Calculated properties

transition-state theory on ωB97M-V//r²SCAN+rVV10 with a CCSD(T) cluster correction predicts that the reaction O-H* + O-SiF3* → (O)2SiF2* + HF (later ligand exchange; following O-H* + SiF4 → O-SiF3* + HF; the grafted Si is bonded to one O of the surface) on OH-terminated amorphous SiO2 (4.1 OH/nm²) (surface supercell of 1.45 nm²) (remark: r2SCAN+rVV10 missed its lab check on barriers; a higher saddle may lie on the way; one patch of a glass that a learned potential made) has a log10 of the rate constant of crossing the barrier in s⁻¹ (100 °C) of -2.8, a log10 of the rate constant of crossing the barrier in s⁻¹ (200 °C) of 0.0, a log10 of the rate constant of crossing the barrier in s⁻¹ (300 °C) of 1.9 and a log10 of the rate constant of crossing the barrier in s⁻¹ (400 °C) of 3.2.